- Ta5Ru in C2/m: MACE-MPA-0 (machine-learned potential) shear modulus (VRH average) 77.35 GPa, Hill Young's modulus E$_H$ 210.6 GPa, Poisson's ratio (Voigt–Reuss–Hill average) 0.361, v$_L$ (polycrystal) 4.718 km s⁻¹, transverse elastic wave velocity in the polycrystal 2.199 km s⁻¹, θ$_D$ from elastic constants 284.5 K
- trigonal BaHfV$_2$O$_8$ (barium hafnium vanadium oxide) in P$\bar{3}$m1: PBEsol shear modulus (VRH average) 28.14 GPa, Hill Young's modulus E$_H$ 74.50 GPa, elastic stiffness c11 131.3 GPa, elastic stiffness c12 67.15 GPa
- rhombohedral intermetallic Mg$_4$Rh$_2$PtAu in R$\bar{3}$m: MACE-MPA-0 (machine-learned potential) shear modulus (VRH average) 42.31 GPa, Hill Young's modulus E$_H$ 112.4 GPa, elastic stiffness c11 189.3 GPa, elastic stiffness c12 78.85 GPa, elastic stiffness c13 59.31 GPa, elastic stiffness c33 204.2 GPa
- tetragonal intermetallic Zr$_3$TiVAg in I4/mmm: SevenNet-0 (machine-learned potential) shear modulus (VRH average) 17.97 GPa, Hill Young's modulus E$_H$ 51.15 GPa, highest Γ-point phonon frequency of the simulation cell 178.4 cm^-1, Poisson's ratio (Voigt–Reuss–Hill average) 0.423, v$_L$ (polycrystal) 4.481 km s⁻¹, transverse elastic wave velocity in the polycrystal 1.637 km s⁻¹
- monoclinic Cu$_4$Zn$_2$SnGeSe$_8$ in C2: MACE-MPA-0 (machine-learned potential) shear modulus (VRH average) 22.47 GPa, Hill Young's modulus E$_H$ 59.41 GPa, highest Γ-point phonon frequency of the simulation cell 224.4 cm^-1, ΔH$_{mix}$ relative to Cu$_2$ZnSnSe$_4$ (I$\bar{4}$) and Cu$_2$ZnGeSe$_4$ (I$\bar{4}$) 3.719 meV atom⁻¹, Poisson's ratio (Voigt–Reuss–Hill average) 0.322, v$_L$ (polycrystal) 3.987 km s⁻¹
- trigonal Mg$_2$Al$_2$S$_3$Te$_2$ in P$\bar{3}$m1: PET-MAD-S 1.6+D3(BJ) (machine-learned potential) shear modulus (VRH average) 20.71 GPa, Hill Young's modulus E$_H$ 52.42 GPa, elastic stiffness c11 90.75 GPa, elastic stiffness c12 29.68 GPa, elastic stiffness c13 12.96 GPa, elastic stiffness c33 56.64 GPa
- monoclinic Si$_2$S in P2$_1$/m: rev-vdW-DF2 (remark: doubtful: it relaxed to a cell whose proportions differ from the given one's by over 8%) shear modulus (VRH average) 28.86 GPa, Hill Young's modulus E$_H$ 69.54 GPa, Poisson's ratio (Voigt–Reuss–Hill average) 0.205
- Co5Ni4Cu3 in Cm: MACE-MPA-0 (machine-learned potential) shear modulus (VRH average) 78.97 GPa, Hill Young's modulus E$_H$ 206.1 GPa, Poisson's ratio (Voigt–Reuss–Hill average) 0.305, v$_L$ (polycrystal) 5.623 km s⁻¹, transverse elastic wave velocity in the polycrystal 2.978 km s⁻¹, θ$_D$ from elastic constants 443.0 K
- trigonal intermetallic Ru$_3$Co$_2$Ni in P3m1: MACE-MPA-0 (machine-learned potential) shear modulus (VRH average) 122.3 GPa, Hill Young's modulus E$_H$ 312.8 GPa, elastic stiffness c11 441.8 GPa, elastic stiffness c12 165.7 GPa, elastic stiffness c13 123.9 GPa, elastic stiffness c33 409.8 GPa
- orthorhombic ordered Cd$_{0.6}$Hg$_{0.4}$S in Imm2: Stillinger-Weber (force field) shear modulus (VRH average) 33.81 GPa, Hill Young's modulus E$_H$ 86.23 GPa, Poisson's ratio (Voigt–Reuss–Hill average) 0.275, v$_L$ (polycrystal) 4.269 km s⁻¹, transverse elastic wave velocity in the polycrystal 2.378 km s⁻¹, θ$_D$ from elastic constants 269.8 K
- triclinic Co$_4$Sb$_4$Te$_3$S in P1: MACE-MPA-0 (machine-learned potential) shear modulus (VRH average) 57.31 GPa, Hill Young's modulus E$_H$ 145.1 GPa, highest Γ-point phonon frequency of the simulation cell 267.3 cm^-1, ΔH$_{mix}$ relative to CoSbS (P21/c) and CoSbTe (P21/c) 43.54 meV atom⁻¹, Poisson's ratio (Voigt–Reuss–Hill average) 0.266, v$_L$ (polycrystal) 4.799 km s⁻¹
- monoclinic Ga$_3$Al$_2$BAs$_6$ in C2: PET-MAD-S 1.6 (machine-learned potential) shear modulus (VRH average) 49.25 GPa, Hill Young's modulus E$_H$ 120.9 GPa, Poisson's ratio (Voigt–Reuss–Hill average) 0.227, H$_V$ (empirical estimate) 7.437 GPa
- monoclinic Mg$_2$CdHgSe$_4$ (magnesium cadmium mercury selenide) in Cm: PBEsol shear modulus (VRH average) 14.70 GPa, Hill Young's modulus E$_H$ 40.12 GPa, highest Γ-point phonon frequency of the simulation cell 288.5 cm^-1, ΔH$_{mix}$ relative to MgCdSe$_2$ (Cm) and MgHgSe$_2$ (Cm) 0.490 meV atom⁻¹, Poisson's ratio (Voigt–Reuss–Hill average) 0.365, v$_L$ (polycrystal) 3.660 km s⁻¹
- monoclinic SnCSi$_8$ in Cm: GFN1-xTB (tight binding) shear modulus (VRH average) 44.81 GPa, Hill Young's modulus E$_H$ 115.2 GPa, highest Γ-point phonon frequency of the simulation cell 597.9 cm^-1, ΔH$_{mix}$ relative to SnSi$_4$ (Imm2) and CSi$_4$ (Imm2) 26.72 meV atom⁻¹, Poisson's ratio (Voigt–Reuss–Hill average) 0.286, v$_L$ (polycrystal) 7.116 km s⁻¹
- Mg2AuSn in P4/mmm: PET-OMat-S (machine-learned potential) shear modulus (VRH average) 10.20 GPa, Hill Young's modulus E$_H$ 28.75 GPa, elastic stiffness c11 91.12 GPa, elastic stiffness c12 32.72 GPa, elastic stiffness c13 49.40 GPa, elastic stiffness c33 50.55 GPa
- TaWMo4Al2 in R-3m: EAM (force field) shear modulus (VRH average) 74.37 GPa, Hill Young's modulus E$_H$ 195.7 GPa, elastic stiffness c11 278.3 GPa, elastic stiffness c12 127.9 GPa, elastic stiffness c13 123.9 GPa, elastic stiffness c33 282.4 GPa
- cubic intermetallic RuCuAl in F$\bar{4}$3m: LDA shear modulus (VRH average) 16.63 GPa, Hill Young's modulus E$_H$ 48.33 GPa, elastic stiffness c11 192.6 GPa, elastic stiffness c12 162.0 GPa, elastic stiffness c44 17.56 GPa
- rhombohedral intermetallic Co$_4$Pd$_2$Ni in R3m: EAM (force field) shear modulus (VRH average) 60.19 GPa, Hill Young's modulus E$_H$ 161.8 GPa, elastic stiffness c11 270.7 GPa, elastic stiffness c12 131.2 GPa, elastic stiffness c13 115.9 GPa, elastic stiffness c33 291.6 GPa
- rhombohedral intermetallic Ru$_2$Ni$_3$Cu$_2$ in R3m: MACE-MPA-0 (machine-learned potential) shear modulus (VRH average) 92.72 GPa, Hill Young's modulus E$_H$ 240.1 GPa, elastic stiffness c11 365.8 GPa, elastic stiffness c12 144.5 GPa, elastic stiffness c13 108.1 GPa, elastic stiffness c33 314.2 GPa
- orthorhombic Cd$_3$HgS$_2$SeTe in Amm2: PET-OMat-S (machine-learned potential) shear modulus (VRH average) 13.60 GPa, Hill Young's modulus E$_H$ 36.95 GPa, highest Γ-point phonon frequency of the simulation cell 241.4 cm^-1, ΔH$_{mix}$ relative to Cd$_4$S$_2$SeTe (Amm2) and Hg$_4$S$_2$SeTe (Amm2) 9.003 meV atom⁻¹, Poisson's ratio (Voigt–Reuss–Hill average) 0.359, v$_L$ (polycrystal) 3.306 km s⁻¹
- hexagonal intermetallic Ti$_2$TaZn$_6$ in P6/mmm: PET-MAD-S 1.6 (machine-learned potential) shear modulus (VRH average) 58.54 GPa, Hill Young's modulus E$_H$ 148.2 GPa, elastic stiffness c11 190.1 GPa, elastic stiffness c12 51.73 GPa, elastic stiffness c13 76.60 GPa, elastic stiffness c33 158.1 GPa
- orthorhombic Sc$_6$Zn$_5$Si (scandium zinc silicide) in Cmmm: MACE-MPA-0 (machine-learned potential) shear modulus (VRH average) 40.17 GPa, Hill Young's modulus E$_H$ 100.5 GPa, Poisson's ratio (Voigt–Reuss–Hill average) 0.251, v$_L$ (polycrystal) 5.056 km s⁻¹, transverse elastic wave velocity in the polycrystal 2.917 km s⁻¹, θ$_D$ from elastic constants 365.8 K
- hexagonal CsY$_2$TlSe$_4$ (cesium yttrium thallium selenide) in P$\bar{6}$m2: SevenNet-l3i5 (machine-learned potential) shear modulus (VRH average) 17.42 GPa, Hill Young's modulus E$_H$ 44.98 GPa, elastic stiffness c11 60.80 GPa, elastic stiffness c12 22.70 GPa, elastic stiffness c13 23.50 GPa, elastic stiffness c33 61.86 GPa
- tetragonal CaZrV$_2$O$_8$ (calcium zirconium vanadium oxide) in I$\bar{4}$m2: r²SCAN shear modulus (VRH average) 57.79 GPa, Hill Young's modulus E$_H$ 153.5 GPa, elastic stiffness c11 266.0 GPa, elastic stiffness c12 55.89 GPa, elastic stiffness c13 91.87 GPa, elastic stiffness c33 349.2 GPa